Computed values

| compound | system | functional | remark | result |
|---|---|---|---|---|
| monolayer SnS in the SnS-type structure | relaxed from a polar start | DFT (LDA) | not checked against measurements | VBM relative to the vacuum level above -4.612 eV; conduction band edge with respect to the vacuum level above the slab -3.438 eV |
| bilayer of PtSSe (S-Pt-Se from the bottom) on H-MoTe2 in AbA BaC stacking | sites lettered from the bottom, anions in capitals, strained to a common lattice | HSE06 on r2SCAN+rVV10 geometries | not checked against measurements | VB edge position at K relative to E$_{vac}$ on the upper side -4.707 eV; VBM weight on layer 1 from the bottom 99 %; VBM weight on layer 2 from the bottom 1 %; CBM at 0.73 of Γ→K vs. vacuum (top surface) -3.920 eV; layer-projected weight of the conduction band minimum (CBM) on layer 1 from the bottom 5 %; layer-projected weight of the conduction band minimum (CBM) on layer 2 from the bottom 95 % |
| bilayer of WSSe (S-W-Se from the bottom) on MoSSe (S-Mo-Se from the bottom) in AbA BcB stacking | sites lettered from the bottom, anions in capitals, strained to a common lattice | HSE06 on r2SCAN+rVV10 geometries | not checked against measurements | zone-center VBM energy with the top-side vacuum level set to zero -4.863 eV; VBM weight on layer 1 from the bottom 74 %; VBM weight on layer 2 from the bottom 26 %; CBM at K vs. vacuum (top surface) -3.261 eV; layer-projected weight of the conduction band minimum (CBM) on layer 1 from the bottom 0.00 %; layer-projected weight of the conduction band minimum (CBM) on layer 2 from the bottom 100 % |
| 4-layer stack of BN in Ab Ba Ac Ca stacking | sites lettered from the bottom, anions in capitals | rev-vdW-DF2 | not checked against measurements | VBM relative to the vacuum level above -5.897 eV; conduction band edge with respect to the vacuum level above the slab -1.730 eV |
| 5-layer stack of MoS2 in AbA BcB CbC AcA CbC stacking | sites lettered from the bottom, anions in capitals | rev-vdW-DF2 | not checked against measurements | VBM relative to the vacuum level above -5.552 eV; conduction band edge with respect to the vacuum level above the slab -4.605 eV |
| van der Waals heterostructure of monolayer GaS on polar monolayer Ga$_{2}$S$_{3}$ (α-In$_{2}$Se$_{3}$ structure) | 1×1 on 1×1 cells, the polar layer strained to fit, the polar layer's dipole away from GaS, which lies on its sixfold side | HSE06 on r2SCAN+rVV10 geometries | not checked against measurements | energy of the top of the valence band measured from the vacuum level on the upper side, at 0.25 of the distance from Γ to K -6.719 eV; VBM weight on layer 1 from the bottom 8 %; VBM weight on layer 2 from the bottom 92 %; vacuum-aligned CBM at M (top-side vacuum reference) -4.734 eV; layer-projected weight of the conduction band minimum (CBM) on layer 1 from the bottom 98 %; layer-projected weight of the conduction band minimum (CBM) on layer 2 from the bottom 2 % |
| single-layer WSe$_{2}$ capped with one H-WSTe layer (S-W-Te, Te outermost) in AbA-BaB stacking order | sites lettered from the bottom, anions in capitals, strained to a common lattice | r2SCAN+rVV10 | not checked against measurements | zone-center VBM energy with the top-side vacuum level set to zero -3.794 eV; VBM weight on layer 1 from the bottom 62 %; VBM weight on layer 2 from the bottom 38 %; CBM at 0.56 of Γ→K vs. vacuum (top surface) -3.052 eV; layer-projected weight of the conduction band minimum (CBM) on layer 1 from the bottom 3 %; layer-projected weight of the conduction band minimum (CBM) on layer 2 from the bottom 97 % |
| monolayer α-In$_{2}$Se$_{3}$ (tetrahedral side down) atop monolayer α-In$_{2}$Se$_{3}$ (tetrahedral side up) in the AcBbA BcCaB arrangement | under a vertical pressure of 1 GPa, sites lettered from the bottom, anions in capitals | DFT (LDA) | not checked against measurements; a layer's own planes slip at some shifts, so it may keep its form only by symmetry | VBM relative to the vacuum level above -6.500 eV; conduction band edge with respect to the vacuum level above the slab -6.018 eV |